Calculated properties

amorphous SiO2 with 4.1 OH/nm², band of the bend of OH bonded to Si (the higher in wavenumber of 2 such; one mode per cell) at the reacting site after the step O-H* + Si(nPr)(OMe)3 → O-Si(OMe)3* + C3H8, 1.5 nm² supercell by DFT (PBEsol) (remark: not checked against measurements; one small patch, and a learned potential made the glass; the product may have lower forms) -> out-of-plane IR intensity per cell 26 km/mol